First-principles data

When the (001) surface of Pt3Sn4 (C2/m) (5.4 Å film) is calculated with HSE12s, the WF is 4.61 eV.
When Hf4CN (I41md) is calculated with r2SCAN, the ΔEf is -1.06 eV per atom.
We ran r2SCAN on a Fe-for-Ru substitution (Fe_Ru) in La5Ru3Al2 (I213) (sublattice concentration 1/12) and found that its ΔE_sub is 1.63 eV.
We ran TM on a Cd-for-Al substitution (Cd_Al) (next to 1 Al and 3 Te) in GaAl2Te3 (C2/m) (sublattice concentration 1/12) (remark: doubtful: the moment doesn't fit the electron count, so bands are partly filled on this k-mesh) and found that its total spin moment per cell is 0.750 μB and its largest on-site spin moment is 0.066 μB.
When Ti3TaCoAl5 (P4mm) is calculated with AM05, the density of states N(E) averaged over approximately EF ± 0.4 eV is 0.724 states/eV per atom.
We ran DD-r2SCANH on a neutral Na vacancy in Na2ZrF6 (P-31m) (27-atom cell) and found that its computed largest energy gap near the Fermi level is 9.902 eV, its computed occupied-unoccupied gap is 0.000 eV, its total spin moment per cell is 1 μB and its largest on-site spin moment is 0.181 μB.
We ran HSE06 on the (001) surface of SrNiO3 (Pnma) (8.0 Å film) (remark: doubtful: it includes the strain energy of another functional's geometry) and found that its surface energy is 0.58 J m⁻².
When a neutral missing Rb atom (v_Rb) in Rb2NiBr4Cl2 (I4/mmm) (supercell size: 36 atoms, reference: pure elements) is calculated with HSE06 (remark: doubtful: it includes the strain energy of another functional's geometry), the formation energy is 5.30 eV.
When Zn substituting for In (site 2 of 3) in In3Al2N3P2 (Cm) (1 in 9) is calculated with PBEsol, the ΔE_sub is 0.01 eV.
We ran r2SCAN on Al6PAs5(100) (C2) (12.0-Å-thick slab) and found that its E_vac − E_VBM is 5.68 eV.
When a neutral Ti vacancy (site 1 of 2) in Cu2Ti3O8 (C2/m) (26-atom cell, from the pure elements) is calculated with r2SCAN+D3(BJ) (remark: not the ground state; doubtful: it includes the strain energy of another functional's geometry), the formation energy is 12.76 eV.
We ran GAM on TaSe4(110) (P4/mcc) (16.7-Å-thick slab) and found that its density of states N(E) averaged over approximately EF ± 0.2 eV is 0.285 states/eV per atom.